DFT results

Formula & Space group & Theory & D$_{calc}$ [g/cm3] & Energy relative to the most stable decomposition products [meV per atom] & Atomization energy per atom [eV per atom] & DOS(E$_{F}$) [per eV per atom] \\
\hline
LiCa3La3Mg6Au8Te6 & P4/nmm & r²SCAN & 7.58 & 35 & 3.77 & 0.28 \\